Computed values

| Crystal | Symmetry | Case | Functional | Remark | Result |
|---|---|---|---|---|---|
| Mo atom dissolved interstitially in amorphous TiSi$_{2}$O$_{6}$ | - | charge state q = +2, lowest-energy site per supercell, averaged over supercells | DFT (r2SCAN) | a learned potential made the glass | net atomic charge of Mo from Bader analysis 1.88 e; net spin moment 2 Bohr magnetons |
| CoSi$_{2}$ (cobalt disilicide) | Fm$\bar{3}$m | cleavage through a sheet of Mo on Co sites in the (111) plane, fluorite (C1) structure, 2.05 Mo atoms/nm², i.e. 1 per 4 primitive cells of the cleavage plane, no net charge in the cell, fracture between atomic planes separated by 1.53 Å, both surfaces terminated by Si, Mo located on the relaxed fracture surface | DFT (r2SCAN) | - | q$_{Bader}$(Mo) 0.19 e; nearest Mo–Si separation 2.512 Å; height h_Mo above the highest host surface atom -0.52 Å |
| an extra Mo atom in amorphous Al2SiO5 | - | charge 0, mean over cells | DFT (r2SCAN) | a learned potential made the glass | Bader charge on the molybdenum (Mo) atom before migration 1.42 e; net magnetic moment (spin) before the hop 3 Bohr magnetons; Mo nearest-neighbor distance before migration 2.00 Å; strain energy of the glass in the initial state of migration 8.85 eV |
| Mo atom dissolved interstitially in amorphous La$_{2}$O$_{3}$ | - | q = +5, cell-to-cell mean | DFT (r2SCAN) | a learned potential made the glass | Bader charge on the molybdenum (Mo) atom before migration 2.49 e; net magnetic moment (spin) before the hop 1 Bohr magnetons; Mo nearest-neighbor distance before migration 1.82 Å; strain energy of the glass in the initial state of migration 11.95 eV |
| Mo(110) (clean surface) | - | surface Mo atom (bonded to 10 Mo, and to 2 O and C of the adsorbate; 0.2 Å above the adsorbate-free surface's top heavy atom) beside the adsorbed product of the step CCTBA → CO* + C11H10Co2O5* (CCTBA dissociates at its Co-C bond), adsorbed at an areal density of 0.89/nm² | r2SCAN on r2SCAN+rVV10 geometries | the product may have lower forms | initial-state Bader charge of Mo (no core hole) 0.51 e; Bader charge on Mo in the core-hole state, including the charge of the hole 0.08 e |